DFT results

Erbium at the indium position in AlIn3As4 (space group P-43m, No. 215) (ordered alloy, elemental reference states for all atomic chemical potentials) was studied in r2SCAN+rVV10 with HSE06 band edges (remark: the guest's 4f shell is frozen; not checked against measurements), where its formation energy with the Fermi level at midgap equals -1.16 eV and its lowest-formation-energy charge state at midgap equals 0.00 e. A C atom (in C5H7O2; bonded to 3 H and C; one of 2 alike) of reacted acetylacetone (enol) (split into C5H7O2 (on Zn) and H (on O)) on pristine (10-10)-oriented slab of wurtzite-phase ZnO (surface coverage 0.75 nm⁻²) was studied in r2SCAN ΔSCF on r2SCAN+rVV10 geometries (remark: not checked against measurements; other products may be lower), where its ΔBE(C 1s) relative to the C bonded to 3 H and C in gaseous acacH, average of 2 such atoms equals -0.78 eV, its initial-state part of the C 1s shift (relative to C bonded to 3 H and C in gaseous Hacac, a mean over 2 such atoms) equals 0.41 eV and its final-state (screening) part of the C 1s shift (relative to C bonded to 3 H and C in gaseous Hacac, a mean over 2 such atoms) equals -1.19 eV. Within r2SCAN+rVV10, the band of the antisymmetric Ge-H stretch of GeH2 bonded to two Ge (one mode per cell) at the reacting site after the step Ge2H6(g) → Ge2H5* + H* (at the two atoms of one dimer (bare Si and bare Ge)) on otherwise H-covered Si(001)-2×1 (2.4 nm² cell) (remark: not checked against measurements; the product may have lower forms) is found to have an integrated IR absorption intensity per cell, polarised along the surface normal of 9.3 km/mol. An In atom (neighbours O at 2.10, 2.17, 2.17 and 2.39 Å; H at 1.79 Å; nearest metal Zn at 3.02 Å; 1.79 Å from the defect) at an O vacancy with one H 2.7 Å away (charge -1; as H on metal; the missing O was bonded to 2 In and 2 Zn; the metals nearest to the vacant site are In at 1.7 Å, Zn at 1.9 Å, In at 2.0 Å, Zn at 2.7 Å and Ga at 3.6 Å) in amorphous mixed oxide of indium, gallium and zinc in the atomic proportions 5:1:6 was studied in LAK ΔSCF on r2SCAN geometries (remark: not checked against measurements; a learned potential made the glass; it may ionize in a larger cell; metals trap two of the electrons, and in HSE06 such forms are almost never as stable as charge +1; without the cell's charged background, about 0.2 eV higher per unit of positive charge), where its core-electron binding energy shift ΔCEBE of In 3d from the In mean in the defect-free film equals -0.21 eV. Within r²SCAN, an O atom (bonded to 4 In; 3.01 Å from the defect) at interstitial H (charge -1; as a hydroxyl; nearest metals Ga at 2.4 Å, In at 2.5 Å, In at 2.7 Å, In at 2.7 Å and In at 2.8 Å) in amorphous In-Ga oxide (In:Ga = 2:1) (remark: not checked against measurements; a learned potential made the glass; metals trap two of the electrons, and in HSE06 such forms are almost never as stable as charge +1; without the cell's charged background, about 0.2 eV higher per unit of positive charge; with the core hole its sign may differ) is found to have an initial-state O 1s core-level binding energy shift relative to the O average in the defect-free film of -0.20 eV and an O 1s binding energy shift without final-state effects, relative to the same atom in the absence of the defect of -0.31 eV. Within r2SCAN on r2SCAN+rVV10 geometries, one Xe atom in amorphous SiO2 of ordinary density, built by bond switching (at one cell's lowest site, centred 2.8 Å from the nearest atom of the undisturbed glass, closest contact Xe to O 3.04 Å) (remark: not checked against measurements; the glass is a bond-switching model) is found to have an incorporation energy relative to the isolated gas species (negative if bound) of 0.41 eV. An O atom (neighbours Ga at 1.88 Å (which has 4 O), In at 2.10 Å (6 O), In at 2.13 Å (4 O); 3.15 Å from the defect) at an O vacancy holding one H (charge -1; as H on metal; the missing O was bonded to 2 In and 2 Ga; nearest metals Ga at 2.3 Å, In at 2.3 Å, Ga at 2.5 Å, In at 2.7 Å and Ga at 2.8 Å) in a-InGaO (In:Ga = 1:1) was studied in HSE06 on r2SCAN geometries (remark: such values missed their lab check; a learned potential made the glass; it may ionize in a larger cell; metals trap two of the electrons, and in HSE06 such forms are almost never as stable as charge +1), where its C_Q(¹⁷O) equals 4.55 MHz and its asymmetry parameter of the nuclear quadrupole interaction equals 0.59. inward diffusion of S at the Nb(110) surface (1.6 S atoms/nm², from its most stable site up to 2.15 Å deep to that 2.15 to 4.3 Å deep) was studied in r2SCAN+rVV10 + harmonic transition-state theory on rescaled rev-vdW-DF2 geometries and vibrations (remark: not checked against measurements; a host atom moved far off its site), where its log₁₀ k (T = 200 °C, k in s⁻¹) equals -8.6, its log₁₀ k (T = 300 °C, k in s⁻¹) equals -4.8 and its log₁₀ k (T = 400 °C, k in s⁻¹) equals -2.2.